First-principles data

Mn8Zn in I4/mmm by DFT-PBEsol -> crystallographic density Dx 8.598 g cm⁻³, average distance from each atom to its closest neighbor 2.347 angstrom, cell parameter a 8.433 angstrom, cell length c 2.742 angstrom, avg. NN distance at the Mn site (14 neighbors) 2.572 angstrom
L12 Ni3Sn, biaxially strained by -1% in the (001) plane by DFT (r2SCAN) -> crystallographic density Dx 9.824 g cm⁻³, average distance from each atom to its closest neighbor 2.584 angstrom, d_min(Ni–first shell) 2.584 angstrom, largest Ni–ligand distance in the first coordination shell 2.611 angstrom, out-of-plane strain ε⊥ for the (001) orientation 1.067 %